Crystal; Space group; Functional; Remark; Result
ScTeI; Pmmn; DFT-HSE06; -; computed band-gap energy 1.41 eV
Na2CoF6; P42/mnm; PBE+U; -; "largest site-resolved magnetic moment 0.88 μ_B; magnetic polarization J 0.00 T; energy gain of the FM state over the most stable alternative spin configuration -1 meV per magnetic atom"
BaCdZn; Pnma; DFT-r2SCAN; -; "calculated density 6.06 g/cm3; energy relative to the most stable decomposition products 38 meV atom⁻¹; energy of cohesion 1.81 eV/atom; Fermi-level density of states 0.53 per eV per atom"
Zr3Sn; P63/mmc; DFT-r2SCAN; -; heat of formation -0.39 eV/atom
MnBrCl; Pmn21; a study of an altermagnet's splitting in HSE06 (with r²SCAN+U+rVV10's k-mesh correction); from a coarse k-mesh; mean altermagnetic spin-splitting energy calculated with the HSE06 hybrid functional 0.070 eV
LiAlTe2; Pna21; r²SCAN+rVV10; -; "calculated density 4.03 g/cm3; energy relative to the most stable decomposition products -52 meV atom⁻¹; energy of cohesion 3.42 eV/atom"
Pt5Al3; Cmmm; DFT-PBE; -; K0 203 GPa
ordered Hg0.5Cd0.5Bi; P212121; DFT-r2SCAN; -; heat of formation 0.05 eV/atom